DFT results

Task: estimate the DFT (PBEsol) result for FeMnSe3 (Cmc21, #36).
Answer: mass per unit volume 7.230 g/cm³, average nearest-neighbor distance ⟨d_NN⟩ 2.344 Å, cell parameter a 3.480 Å, lattice parameter b 18.64 Å, lattice constant c 4.925 Å and average distance from the Mn site to its 7 nearest neighbors 2.458 Å

Q: What does SOGGA give for HfZrTiN2 (Cm)?
A: The calculated band gap is 0.00 eV.

Q: What does r2SCAN meta-GGA give for GaGeBi2 (Fm-3m, #225)?
A: The volume per atom is 25.1 Å3/atom.

Q: What does HSE06 hybrid DFT give for PuPt2Si2 (P4/nmm, #129) (remark: not the ground state)?
A: The magnetization M is 1.08 μB/atom.